Relaxed structures from a DFT study of O on C's site at the Si core of the Lomer edge dislocation in SiC (F-43m)

They can include metastable forms and reference structures, such as a clean host or a free molecule. Learned potentials proposed many of the starting structures, and made any amorphous part.

The defect in the dipole's cell (C279OSi280), relaxed in r2SCAN:
560
Lattice="15.3561 -15.482 -1.5404 15.3562 15.482 1.5401 0 0 12.3218" pbc="T T T"
Si 15.303 -13.823 -0.001
C 13.91 -12.652 0
C 16.958 -12.726 -0.001
Si 15.743 -9.395 0.001
Si 18.822 -9.439 0.001
Si 12.735 -9.317 0
Si 9.728 -9.205 0
C 14.274 -8.263 0.001
C 17.31 -8.303 0.001
C 20.424 -8.342 0.004
C 8.187 -8.192 0
C 11.269 -8.204 0
Si 6.649 -5.157 0
Si 9.726 -5.157 0
Si 12.737 -5.071 0
Si 15.737 -4.993 0.001
Si 18.823 -4.948 0.002
Si 21.967 -4.877 0.001
Si 25.12 -4.877 0.001
C 8.188 -4.171 -0.001
C 5.176 -4.057 0
C 11.199 -4.057 0
C 14.174 -3.914 0.002
C 17.221 -3.863 0.001
C 20.342 -3.79 0.001
C 26.745 -3.791 0.001
C 23.544 -3.691 0.001
Si 7.027 -1.025 -0.003
Si 9.347 -1.025 -0.003
Si 4.119 -0.716 0.02
Si 12.256 -0.716 0.02
Si 1.1 -0.592 0.001
Si 15.275 -0.592 0.001
Si 18.367 -0.518 0.001
Si 28.72 -0.518 0.001
Si 21.554 -0.364 0
Si 25.533 -0.364 0
C 5.783 0.309 0.038
C 10.59 0.31 0.039
C 8.188 2.431 1.448
C 15.061 -14.908 1.541
Si 14.07 -11.564 1.54
Si 17.118 -11.633 1.54
C 18.757 -10.561 1.539
C 15.662 -10.489 1.54
C 12.676 -10.373 1.54
Si 8.188 -7.179 1.54
Si 11.271 -7.184 1.541
Si 14.287 -7.195 1.541
Si 17.325 -7.193 1.542
Si 20.432 -7.199 1.544
Si 23.543 -7.204 1.542
C 6.641 -6.172 1.54
C 9.734 -6.172 1.541
C 12.778 -6.117 1.541
C 15.79 -6.085 1.542
C 18.867 -6.073 1.543
C 21.988 -6.033 1.542
Si 8.188 -3.169 1.54
Si 5.246 -3.017 1.541
Si 11.129 -3.017 1.541
Si 14.058 -2.837 1.548
Si 17.104 -2.762 1.542
Si 20.26 -2.666 1.541
Si 26.827 -2.666 1.541
Si 23.543 -2.535 1.541
C 6.769 -2.044 1.536
C 9.606 -2.044 1.536
C 15.477 -1.678 1.542
C 18.567 -1.614 1.541
C 28.52 -1.614 1.541
C 21.774 -1.48 1.541
C 25.313 -1.48 1.541
Si 6.198 1.426 1.52
Si 10.176 1.427 1.52
Si 3.028 1.589 1.537
Si 13.347 1.589 1.537
Si 16.428 1.658 1.54
Si 19.444 1.758 1.54
Si 27.644 1.758 1.54
Si 22.256 2.087 1.54
Si 24.832 2.087 1.54
C 4.763 2.656 1.535
C 11.612 2.657 1.535
C 14.773 2.756 1.54
C 17.821 2.83 1.54
C 20.703 3.05 1.54
C 26.384 3.05 1.54
C 23.544 3.324 1.54
Si 6.608 5.965 1.547
Si 9.767 5.966 1.548
Si 12.909 6.044 1.542
Si 15.988 6.086 1.541
Si 18.996 6.165 1.541
Si 22.003 6.277 1.54
C 8.187 7.117 1.542
C 11.307 7.141 1.545
C 14.421 7.179 1.541
C 17.457 7.219 1.541
C 20.462 7.278 1.541
Si 18.994 10.411 1.541
Si 12.908 10.535 1.542
Si 15.994 10.489 1.542
C 14.51 11.619 1.542
C 17.557 11.568 1.543
C 3.902 -1.783 1.554
C 12.473 -1.783 1.554
Si 15.309 -13.822 3.081
C 13.913 -12.652 3.081
C 16.965 -12.726 3.08
Si 15.746 -9.397 3.08
Si 18.827 -9.443 3.08
Si 12.736 -9.318 3.08
Si 9.728 -9.205 3.08
C 20.432 -8.354 3.081
C 14.276 -8.264 3.08
C 17.314 -8.306 3.08
C 8.187 -8.192 3.08
C 11.269 -8.205 3.08
Si 6.65 -5.158 3.081
Si 9.725 -5.158 3.081
Si 12.736 -5.071 3.082
Si 15.737 -4.994 3.083
Si 18.822 -4.947 3.081
Si 21.967 -4.877 3.081
Si 25.12 -4.877 3.081
C 8.188 -4.171 3.081
C 5.177 -4.058 3.082
C 11.198 -4.057 3.082
C 14.174 -3.916 3.085
C 17.219 -3.862 3.081
C 20.341 -3.79 3.081
C 26.746 -3.79 3.081
C 23.543 -3.691 3.081
Si 7.037 -1.034 3.077
Si 9.338 -1.035 3.077
Si 4.167 -0.684 3.08
Si 12.208 -0.684 3.08
Si 1.117 -0.587 3.08
Si 15.258 -0.587 3.08
Si 18.36 -0.517 3.081
Si 28.727 -0.517 3.08
Si 21.552 -0.364 3.08
Si 25.535 -0.364 3.08
C 5.892 0.38 3.077
C 10.482 0.38 3.077
C 2.791 0.511 3.08
C 13.583 0.512 3.08
C 16.67 0.574 3.081
C 19.764 0.673 3.081
C 27.323 0.673 3.081
C 22.726 1.07 3.081
C 24.362 1.07 3.081
Si 8.188 3.583 3.057
Si 4.902 3.761 3.079
Si 11.473 3.761 3.079
Si 14.612 3.849 3.08
Si 17.661 3.918 3.081
Si 20.61 4.101 3.08
Si 26.477 4.101 3.08
Si 23.544 4.289 3.08
C 6.593 4.785 3.076
C 9.782 4.785 3.076
C 12.974 4.921 3.08
C 16.069 4.993 3.08
C 19.055 5.109 3.081
C 22.014 5.271 3.08
C 25.073 5.271 3.08
Si 11.299 8.284 3.084
Si 14.406 8.289 3.082
Si 17.444 8.287 3.081
Si 20.46 8.298 3.081
C 9.743 9.449 3.082
C 12.864 9.409 3.083
C 15.941 9.397 3.082
C 18.953 9.365 3.081
Si 17.673 12.645 3.088
Si 14.627 12.72 3.082
C 16.253 13.804 3.082
C 15.061 -14.908 4.621
Si 14.07 -11.564 4.621
Si 17.118 -11.633 4.621
C 18.757 -10.561 4.622
C 15.662 -10.489 4.621
C 12.675 -10.373 4.621
Si 8.188 -7.181 4.621
Si 11.271 -7.184 4.621
Si 14.287 -7.196 4.62
Si 17.326 -7.194 4.62
Si 20.432 -7.199 4.618
Si 23.543 -7.204 4.619
C 6.641 -6.173 4.621
C 9.733 -6.174 4.621
C 12.778 -6.118 4.621
C 15.792 -6.087 4.62
C 18.867 -6.074 4.619
C 21.988 -6.034 4.619
Si 8.188 -3.167 4.621
Si 5.25 -3.014 4.621
Si 11.125 -3.014 4.621
Si 14.047 -2.827 4.621
Si 17.1 -2.76 4.621
Si 20.258 -2.666 4.62
Si 26.829 -2.666 4.62
Si 23.543 -2.535 4.62
C 6.77 -2.041 4.621
C 9.606 -2.042 4.621
C 3.924 -1.762 4.621
C 12.451 -1.762 4.621
C 15.469 -1.673 4.621
C 18.563 -1.612 4.621
C 28.525 -1.612 4.621
C 21.773 -1.479 4.621
C 25.314 -1.479 4.621
Si 6.228 1.434 4.621
Si 10.147 1.434 4.621
Si 3.043 1.595 4.621
Si 13.332 1.595 4.621
Si 16.422 1.66 4.621
Si 19.441 1.758 4.621
Si 27.646 1.759 4.621
Si 22.255 2.087 4.621
Si 24.832 2.087 4.621
C 8.187 2.41 4.621
C 4.775 2.656 4.621
C 11.599 2.656 4.621
C 14.766 2.756 4.621
C 17.818 2.83 4.621
C 20.702 3.049 4.621
C 26.385 3.05 4.621
C 23.544 3.324 4.621
Si 6.622 5.944 4.621
Si 9.753 5.944 4.621
Si 12.904 6.039 4.621
Si 15.985 6.085 4.621
Si 18.995 6.164 4.621
Si 22.003 6.277 4.621
C 8.187 7.11 4.621
C 11.299 7.129 4.621
C 14.417 7.176 4.621
C 17.455 7.218 4.621
C 20.462 7.277 4.62
Si 18.995 10.41 4.622
Si 12.909 10.535 4.621
Si 15.994 10.488 4.623
C 14.512 11.62 4.622
C 17.557 11.566 4.625
Si 15.303 -13.823 6.162
C 13.91 -12.652 6.161
C 16.958 -12.726 6.162
Si 15.743 -9.396 6.161
Si 18.822 -9.439 6.16
Si 12.735 -9.317 6.161
Si 9.728 -9.205 6.161
C 14.274 -8.263 6.161
C 17.311 -8.304 6.16
C 20.424 -8.342 6.157
C 8.187 -8.192 6.161
C 11.269 -8.205 6.161
Si 6.65 -5.158 6.16
Si 9.725 -5.158 6.16
Si 12.736 -5.072 6.16
Si 15.737 -4.994 6.158
Si 18.822 -4.947 6.159
Si 21.967 -4.877 6.159
Si 25.12 -4.877 6.159
C 8.188 -4.171 6.161
C 5.177 -4.058 6.16
C 11.198 -4.058 6.16
C 14.174 -3.916 6.156
C 17.219 -3.862 6.159
C 20.341 -3.79 6.16
C 26.746 -3.79 6.16
C 23.544 -3.691 6.16
Si 7.037 -1.034 6.165
Si 9.338 -1.035 6.165
Si 4.167 -0.684 6.161
Si 12.208 -0.684 6.161
Si 1.117 -0.588 6.162
Si 15.258 -0.588 6.162
Si 18.36 -0.517 6.161
Si 28.727 -0.517 6.161
Si 21.552 -0.364 6.161
Si 25.535 -0.364 6.161
C 5.892 0.38 6.165
C 10.482 0.38 6.165
C 2.791 0.511 6.162
C 13.583 0.512 6.162
C 16.67 0.574 6.161
C 19.764 0.673 6.161
C 27.323 0.673 6.161
C 22.725 1.07 6.161
C 24.362 1.07 6.161
Si 8.188 3.583 6.185
Si 4.902 3.761 6.163
Si 11.473 3.761 6.163
Si 14.612 3.849 6.162
Si 17.661 3.918 6.161
Si 20.61 4.101 6.161
Si 26.477 4.102 6.161
Si 23.544 4.289 6.161
C 6.593 4.784 6.166
C 9.782 4.785 6.166
C 12.974 4.921 6.162
C 16.07 4.993 6.161
C 19.056 5.109 6.161
C 22.014 5.271 6.161
C 25.073 5.271 6.161
Si 11.299 8.284 6.158
Si 14.405 8.288 6.16
Si 17.444 8.286 6.161
Si 20.46 8.298 6.161
C 9.743 9.449 6.16
C 12.864 9.408 6.159
C 15.94 9.395 6.16
C 18.953 9.364 6.161
Si 14.631 12.722 6.161
Si 17.684 12.655 6.161
C 16.262 13.809 6.161
C 15.046 -14.912 7.701
Si 14.065 -11.564 7.702
Si 17.108 -11.633 7.702
C 18.748 -10.555 7.701
C 15.655 -10.487 7.701
C 12.673 -10.372 7.701
Si 8.188 -7.179 7.701
Si 11.271 -7.184 7.701
Si 14.286 -7.195 7.701
Si 17.324 -7.192 7.7
Si 20.43 -7.195 7.699
Si 23.543 -7.199 7.699
C 6.641 -6.172 7.701
C 9.734 -6.172 7.701
C 12.777 -6.117 7.701
C 15.789 -6.084 7.7
C 18.865 -6.072 7.7
C 21.987 -6.032 7.7
Si 8.188 -3.169 7.702
Si 5.246 -3.017 7.7
Si 11.129 -3.017 7.701
Si 14.058 -2.837 7.694
Si 17.105 -2.762 7.7
Si 20.26 -2.667 7.7
Si 26.827 -2.667 7.7
Si 23.543 -2.536 7.701
C 6.769 -2.045 7.705
C 9.606 -2.044 7.705
C 3.902 -1.783 7.687
C 12.473 -1.783 7.687
C 15.478 -1.678 7.699
C 18.567 -1.614 7.7
C 28.52 -1.614 7.7
C 21.775 -1.48 7.701
C 25.313 -1.48 7.701
Si 6.197 1.426 7.722
Si 10.176 1.427 7.721
Si 3.028 1.589 7.704
Si 13.347 1.589 7.704
Si 16.428 1.658 7.702
Si 19.444 1.758 7.701
Si 27.644 1.758 7.701
Si 22.256 2.087 7.701
Si 24.832 2.087 7.701
C 4.763 2.656 7.707
C 11.612 2.657 7.707
C 14.773 2.756 7.702
C 17.821 2.83 7.701
C 20.703 3.05 7.701
C 26.384 3.05 7.701
C 23.544 3.324 7.701
Si 6.608 5.965 7.694
Si 9.767 5.966 7.694
Si 12.909 6.043 7.7
Si 15.988 6.086 7.701
Si 18.996 6.165 7.701
Si 22.003 6.277 7.701
C 8.187 7.117 7.699
C 11.307 7.141 7.697
C 14.42 7.178 7.701
C 17.457 7.219 7.701
C 20.462 7.277 7.701
Si 18.995 10.41 7.7
Si 12.909 10.535 7.699
Si 15.994 10.488 7.698
C 14.512 11.62 7.7
C 17.557 11.566 7.696
C 8.188 2.431 7.794
Si 15.285 -13.825 9.241
C 13.898 -12.652 9.242
C 16.923 -12.727 9.241
Si 15.742 -9.395 9.241
Si 18.82 -9.437 9.241
Si 12.734 -9.317 9.241
Si 9.728 -9.204 9.242
C 14.273 -8.262 9.241
C 17.309 -8.302 9.241
C 20.421 -8.338 9.241
C 8.187 -8.191 9.242
C 11.268 -8.204 9.241
Si 6.649 -5.157 9.242
Si 9.726 -5.157 9.242
Si 12.737 -5.071 9.241
Si 15.737 -4.993 9.241
Si 18.822 -4.947 9.241
Si 21.967 -4.877 9.241
Si 25.12 -4.877 9.241
C 8.187 -4.172 9.243
C 5.176 -4.057 9.242
C 11.198 -4.057 9.242
C 14.174 -3.914 9.24
C 17.221 -3.863 9.241
C 20.342 -3.79 9.241
C 26.745 -3.79 9.241
C 23.544 -3.691 9.241
Si 7.027 -1.025 9.244
Si 9.347 -1.025 9.244
Si 4.119 -0.717 9.222
Si 12.256 -0.716 9.222
Si 1.1 -0.592 9.241
Si 15.275 -0.592 9.241
Si 18.367 -0.518 9.241
Si 28.72 -0.518 9.241
Si 21.554 -0.364 9.241
Si 25.533 -0.364 9.241
C 5.783 0.308 9.203
C 10.59 0.31 9.203
C 2.759 0.499 9.24
C 13.616 0.5 9.24
C 16.685 0.571 9.241
C 19.771 0.672 9.241
C 27.317 0.672 9.241
C 22.726 1.07 9.241
C 24.361 1.07 9.241
Si 8.189 3.729 9.246
Si 4.883 3.764 9.242
Si 11.492 3.766 9.241
Si 14.623 3.849 9.242
Si 17.666 3.918 9.242
Si 20.612 4.102 9.242
Si 26.475 4.102 9.241
Si 23.544 4.289 9.242
C 6.573 4.822 9.235
C 9.803 4.823 9.234
C 12.984 4.928 9.242
C 16.076 4.995 9.241
C 19.058 5.11 9.241
C 22.015 5.272 9.241
C 25.072 5.272 9.241
Si 11.301 8.288 9.239
Si 14.407 8.29 9.24
Si 17.445 8.287 9.241
Si 20.46 8.298 9.241
C 12.866 9.41 9.24
C 15.942 9.398 9.24
C 18.954 9.365 9.241
C 9.744 9.451 9.24
Si 17.673 12.645 9.234
Si 14.626 12.72 9.24
C 16.253 13.804 9.24
C 15.046 -14.911 10.782
Si 14.065 -11.564 10.781
Si 17.108 -11.633 10.781
C 18.747 -10.554 10.782
C 15.655 -10.487 10.782
C 12.673 -10.371 10.782
Si 8.188 -7.179 10.782
Si 11.272 -7.184 10.782
Si 14.286 -7.195 10.782
Si 17.324 -7.192 10.782
Si 20.43 -7.194 10.784
Si 23.543 -7.199 10.784
C 6.641 -6.173 10.782
C 9.734 -6.173 10.782
C 12.778 -6.117 10.782
C 15.79 -6.084 10.782
C 18.865 -6.072 10.783
C 21.988 -6.032 10.783
Si 8.187 -3.167 10.782
Si 5.245 -3.014 10.782
Si 11.129 -3.014 10.782
Si 14.058 -2.834 10.782
Si 17.107 -2.763 10.782
Si 20.261 -2.667 10.782
Si 26.826 -2.667 10.782
Si 23.543 -2.536 10.782
C 6.77 -2.04 10.782
C 9.605 -2.04 10.782
C 3.904 -1.776 10.782
C 12.471 -1.775 10.782
C 15.481 -1.679 10.782
C 18.569 -1.614 10.782
C 28.518 -1.614 10.782
C 21.775 -1.48 10.782
C 25.312 -1.48 10.782
Si 5.888 1.275 10.782
Si 10.495 1.272 10.782
Si 2.976 1.584 10.782
Si 13.399 1.584 10.782
Si 16.446 1.657 10.782
Si 19.45 1.758 10.782
Si 27.637 1.758 10.782
Si 22.257 2.087 10.782
Si 24.83 2.087 10.782
C 4.661 2.658 10.782
C 11.712 2.66 10.782
C 14.807 2.756 10.782
C 17.833 2.83 10.782
O 8.197 3.046 10.782
C 20.707 3.051 10.782
C 26.381 3.051 10.782
C 23.544 3.324 10.782
Si 6.605 5.976 10.782
Si 9.77 5.977 10.782
Si 12.911 6.045 10.782
Si 15.989 6.087 10.782
Si 18.997 6.165 10.782
Si 22.003 6.278 10.782
C 8.188 7.123 10.782
C 11.31 7.145 10.782
C 14.422 7.18 10.782
C 17.458 7.22 10.782
C 20.463 7.278 10.782
Si 18.994 10.411 10.782
Si 12.909 10.535 10.781
Si 15.994 10.489 10.781
C 14.51 11.619 10.781
C 17.557 11.568 10.78
C 2.759 0.499 12.324
C 13.616 0.5 12.323
C 16.685 0.571 12.323
C 19.77 0.672 12.322
C 27.317 0.672 12.322
C 22.726 1.07 12.322
C 24.361 1.07 12.322
Si 8.189 3.729 12.318
Si 4.883 3.764 12.322
Si 11.492 3.766 12.322
Si 14.623 3.85 12.322
Si 17.666 3.918 12.322
Si 20.612 4.102 12.322
Si 26.475 4.102 12.322
Si 23.544 4.289 12.322
C 6.573 4.822 12.328
C 9.803 4.824 12.329
C 12.984 4.928 12.322
C 16.076 4.995 12.322
C 19.058 5.111 12.322
C 22.015 5.272 12.322
C 25.072 5.272 12.322
Si 11.301 8.288 12.324
Si 14.407 8.29 12.323
Si 17.445 8.287 12.322
Si 20.46 8.298 12.322
C 12.866 9.41 12.323
C 15.941 9.398 12.322
C 18.953 9.365 12.322
C 9.743 9.451 12.323
Si 17.673 12.648 12.322
Si 14.624 12.719 12.322
C 16.25 13.803 12.322
